CaY7 intermetallic [No. 225]
functional: r2SCAN
formation energy: 0.1 eV/atom